When an N vacancy near the interface of a Si$_{3}$N$_{4}$ layer on the polar faces of Al$_{0.25}$Ga$_{0.75}$N (1.4 Å deep in Al$_{0.25}$Ga$_{0.75}$N, measured from interface 1, its cation face (0001) adjoining Si$_{3}$N$_{4}$) is calculated with DFT-r2SCAN (remark: one site in one model; the same calculation in HSE06 missed its lab check), the +3/+1 trap level above the Al$_{0.25}$Ga$_{0.75}$N valence band edge is 0.09 eV, the +1/0 trap level above the Al$_{0.25}$Ga$_{0.75}$N valence band edge is 2.60 eV and the 0/-1 trap level above the Al$_{0.25}$Ga$_{0.75}$N valence band edge is 2.90 eV.
We ran r²SCAN+rVV10 on an α-In$_{2}$Se$_{3}$-type In$_{2}$Se$_{2}$Te monolayer ordered Se-In-Te-In-Se upward (in a form that is polar, but stacked as AbBaC, on its own relaxed lattice) (remark: not checked against measurements) and found that its total-energy difference E − E(polar) is 2.29 meV per 5-atom cell.
When the In-Nb pair ($\mathrm{In_{Hf}}$–$\mathrm{Nb_{Hf}}$) in monoclinic hafnium(IV) oxide in P2$_{1}$/c, no. 14 (charge -1, spin 1/2, about C1 symmetry, nucleus: Hf with 7 O at 2.04 to 2.24 Å, 4.05 Å from the atom with the most spin) is calculated with PBEsol on HSE06 geometries, the Voronoi spin population of the atom is 0.006 electrons.
We ran HSE06 on r²SCAN geometries on Zn$_{2}$SnO$_{4}$ (P$_{4122}$) with 12.5% of the Zn sites occupied by Sb (3.1×10²¹ cm⁻³) (periodically repeated neutral dopants, site with 4 O neighbors and point symmetry 2, r2SCAN lattice constants of the pristine host, no SOC) (remark: not checked against measurements; its carriers are neither clearly free nor bound) and found that its mean energy of the Sb p level in the conduction band relative to the VBM is 6.30 eV, its bottom of the Sb p level in the conduction band (above the valence band edge) is 5.72 eV, its antimony p band top in the conduction band above the valence band edge is 7.00 eV, its fractional occupation of the Sb p level in the CB is 0.0 % and its share on Sb of the Sb p level in the conduction band is 39 %.
We ran DFT-r2SCAN on N on Si's site next to interstitial O in diamond cubic Si in Fd-3m (net spin 1 μB at charge 0 and 0 μB at charge -1) (remark: such energies were too low in their lab check) and found that its vertical optical ionization energy, electron to the conduction band, initial charge state -1 is 0.28 eV and its classical (Franck-Condon) emission energy for radiative hole capture at charge -1 is 0.50 eV.
We ran PBEsol (partly with r²SCAN force constants) + T-matrix and Boltzmann transport on Pb substituting for Zn in B4 zinc monoxide (1 × 10²⁰ neutral defects per cubic centimeter) (remark: the same calculation in r2SCAN missed its lab check; the longest shear waves are probably too slow) and found that its mean inverse phonon lifetime at 0.5 THz from the defect mass difference alone is 0.065 ns⁻¹ and its mean inverse phonon lifetime at 1 THz from the defect mass difference alone is 1.4 ns⁻¹.
When a cluster of 6 W atoms on the bare monoclinic ZrO$_{2}$($\bar{1}$11) surface is calculated with r²SCAN+rVV10 (remark: this method missed its lab check; reactions weren't searched for, so a lower one may exist), the relative energy of the surface-bond-cleaving geometry versus the lowest-lying intact geometry is -0.12 eV.
When Mo substituting for Al in wurtzite aluminium nitride in P6$_{3}$mc, no. 186 (charge state -1, 4 unpaired electrons, free-carrier scattering neglected, defect concentration 1 × 10²⁰ cm⁻³, directionally averaged) is calculated with PBEsol (partly with r²SCAN force constants) + T-matrix and Boltzmann transport (remark: the same calculation in r2SCAN missed its lab check on dopants that give free carriers; the defect's scattering is probably a little low; leaves out scattering by the defect's spin or reorientation; rough, as an atom is too loosely held to be harmonic; rough, as its distortion may be an artifact of one k-point), the relative reduction in κ$_{ph}$ (300 K) is 69 % and the additional thermal resistivity at 300 K is 7.3 m K/kW.
We ran r²SCAN+rVV10 + harmonic transition-state theory on rescaled r²SCAN geometries and vibrations on diffusion of interstitial B in iridium(IV) oxide in P4$_{2}$/mnm, no. 136 (least favorable direction for diffusion, contained in the (001) plane) (remark: not checked against measurements; most of the impurity would be trapped at vacancies, so a measured diffusivity would be lower) and found that its log₁₀[D(100 °C)/(m² s⁻¹)] is -46.5, its log₁₀[D(400 °C)/(m² s⁻¹)] is -28.4, its log₁₀[D(800 °C)/(m² s⁻¹)] is -20.0, its diffusion activation energy Q (from the slope of the Arrhenius plot at 400 °C) is 3.00 eV and its log10 D$_{0}$ (D$_{0}$ in m²/s, T = 400 °C) is -5.9.
When the recoil ejection of Si(CH3) from the surface of α-cristobalite SiO2(101) with 4.9 Si-CH3 per nm² (Si(CH$_{3}$) with 3 Si-O bonds to the surface given a translational kick straight out along the normal, its Si starting 2.42 Å under the highest atom, in a 1.63 nm² cell at 0 K) is calculated with DFT-r2SCAN, the mean length of its Si–O bonds with the surface prior to the kick is 1.62 Å, the intragroup Si-C bond length before the kick is 1.84 Å, the average length of the C-H bonds within the group before the kick is 1.09 Å, the Q$_{Bader}$(group) before recoil is 2.44 e, the q$_{Bader}$ of the kicked Si (before the kick) is 3.12 e and the average QTAIM charge of the O atoms directly bonded to it before the impulse is -1.62 e.
When amorphous indium gallium oxide (In:Ga = 1:2 in atomic ratio) with interstitial oxygen (defect charge -1, one O–Ga bond (2.02 Å) and two O–In bonds (2.09, 2.11 Å)) is calculated with DFT-r2SCAN (remark: a learned potential made the glass), the Bader charge on that O atom is -1.00 e.
When Au substituting for Si in titanium carbosilicide in P6$_{3}$/mmc, no. 194 is calculated with RPBE on r²SCAN geometries (remark: not checked against measurements), the defect formation energy of dissolved Au, chemical potentials fixed by bulk Au and bulk Si is 0.76 eV.
When the Cd-H pair ($\mathrm{Cd_{Ga}}$–$\mathrm{H_{i}}$) in zinc blende gallium monophosphide in F$\bar{4}$3m, no. 216 (charge -1, spin 1/2, about C3v symmetry, nucleus: P with 1 H at 1.51 Å, 3 Ga at 2.35 to 2.36 Å and 1 Cd at 2.68 Å, 1.51 Å from the atom with the most spin) is calculated with DD-PBE0 on HSE06 geometries (remark: this charge is never the stable one; the isotropic part lacks core polarization), the A$_{iso}$(³¹P) is -49.6 MHz and the ³¹P anisotropic hyperfine coupling constant b (A∥ = a + 2b) is 11.4 MHz.
When an O atom (bonded to 2 Ga and 1 Zn; 2.61 Å from the defect) at two interstitial H from a split H2 (charge 0; as one H on metal and a hydroxyl; the metals nearest to either H are Ga at 1.6 Å, Ga at 2.4 Å, Ga at 2.5 Å, Zn at 2.8 Å and Ga at 3.0 Å) in amorphous oxide of Ga and Zn in the atomic ratio 5:1 is calculated with DFT-r2SCAN (remark: such values missed their lab check; a learned potential made the glass), the ¹⁷O quadrupole coupling constant (C_Q) is 3.76 MHz and the η$_{Q}$ is 0.68.
When a surface Ni atom (bonded to 4 Si, and to Cl of the adsorbate; 0.2 Å above the adsorbate-free surface's top heavy atom) beside intact adsorbed GaCl3 on bare NiSi(010), in the setting Pnma, whose b is the shortest axis (coverage 0.89 per nm²) is calculated with r²SCAN on r²SCAN+rVV10 geometries (remark: the thin slab distorts; the surface is metastable, as it has a lower form; partly dissociated, with a bond stretched by over 18%; at best metastable, as a reacted form is lower), the Bader effective charge of nickel in the ground state is -0.31 e and the Bader charge on Ni in the core-hole state, including the charge of the hole is 0.04 e.
We ran DFT-PBEsol on an interstitial S atom in θ-aluminum(III) oxide (at the global minimum of its migration energy profile) (remark: not checked against measurements) and found that its Ω$_{rel}$ at q = 0 is 16.1 Å³.
When a Ga atom (bonded to 4 O; 3.39 Å from the defect) at an O vacancy holding two H (charge 0; as two H on metals; the missing O was bonded to 3 Ga; nearest metals Ga at 1.9 Å, Ga at 2.0 Å, Ga at 2.1 Å, Ga at 3.7 Å and Ga at 3.9 Å) in amorphous oxide of In and Ga in the atomic ratio 1:5 is calculated with HSE06 on r²SCAN geometries (remark: such values missed their lab check; a learned potential made the glass), the ⁷¹Ga QCC (C_Q) is 20.2 MHz.
When the reaction (EtCp)* → cyclo[C(CHCH3)CHCHCHCH]* + H* on Co/Si-terminated CoSi2(110) is calculated with rev-vdW-DF2 (remark: not checked against measurements), the ΔE of reaction with adsorbates at infinite separation is -0.24 eV.
When the F-Li pair ($\mathrm{F_{O}}$–$\mathrm{Li_{Mg}}$) in rock salt magnesium monoxide (lowest-energy structure taken separately for each charge) is calculated with DFT-HSE06 (remark: not checked against measurements), the lowest eigenvalue of the elastic dipole tensor in charge state 0 (positive for lattice expansion) is -0.3 eV, the second-largest principal component of the elastic dipole tensor for charge state 0 (positive if the defect expands the lattice) is 0.5 eV and the largest eigenvalue of the defect force-dipole tensor at charge 0 (positive when the defect expands the lattice) is 0.5 eV.
When the band of the umbrella of CH3 bonded to C (mixed with the wag of CH2 bonded to C and N; one mode per cell) at the reacting site after the step N-Hf(NH2)(NEtMe)2* + NH3 → N-Hf(NH2)2(NEtMe)* + HNEtMe (earlier: Hf(NEtMe)4 binds at N-H and loses NEtMe as HNEtMe, then NH3 replaces the grafted group's NEtMe with NH2, releasing HNEtMe) on β-Si3N4(0001) with 6.0 NH2 and 6.0 NH per nm² (1.5 nm² cell) is calculated with r²SCAN+rVV10 (remark: not checked against measurements; the product may have lower forms), the IR band intensity per simulation cell (electric field along the surface normal) is 0.4 km/mol.
When a V_N–H complex near the Si$_{3}$N$_{4}$/polar GaN interface (3.9 Å inside GaN from interface 1, Si$_{3}$N$_{4}$/GaN on the (0001) Ga face) is calculated with HISS (remark: one site in one model; one charge is only metastable; the same calculation in HSE06 missed its lab check), the 0/-1 trap level above the GaN valence band edge is 4.25 eV.
We ran r²SCAN+rVV10 on an isolated Co adatom on Al(111) under 1.5% biaxial tensile strain (remark: the adatom is metastable, as it's lower once it enters or rearranges the surface; functionals disagree on its spin) and found that its shortest distance to an Al atom at the most stable adsorption site is 2.32 Å, its Δz from the clean surface's topmost atom, at the most stable binding site is 1.50 Å, its Bader charge at the most stable site is -1.45 e and its adatom local spin magnetic moment, magnitude, by Hirshfeld analysis at the energetically most favourable site is 1.83 Bohr magnetons.
When a C atom (bonded to 3 H and C) of intact adsorbed MeCHO on hydroxylated anatase TiO$_{2}$(001) surface (4.7 terminal OH/nm²) (0.78 nm⁻² coverage) is calculated with PBEsol ΔSCF on r²SCAN+rVV10 geometries (remark: the real surface's full reconstruction is left out; at best metastable, as a reacted form is lower), the C 1s core ionization energy (relative to the vacuum level of the surface with no adsorbate, calibrated using one experimental peak) is 291.16 eV.
We ran RPBE//rev-vdW-DF2 on the bond-breaking step CH$_{3}$CH(CH$_{3}$)OH* → CH$_{3}$CH(CH$_{2}$)OH* + hydrogen adatom on ruthenium (0001) with a preadsorbed PF$_{3}$ density of 2.9 nm⁻² (surface cell area 1.02 nm²) (remark: any barrier to entering the layer is left out) and found that its apparent activation energy relative to the gas-phase reactant is 0.94 eV.